Calculated properties

an extra Ir atom in amorphous Si2N2O, charge 0, mean over cells' lowest sites | PBEsol on r2SCAN geometries (remark: not checked against measurements; a learned potential made the glass; the guest binds to a flaw of the glass in some cells) | E_sol vs. bulk Ir 2.50 eV | incorporation energy relative to an isolated Ir atom -5.87 eV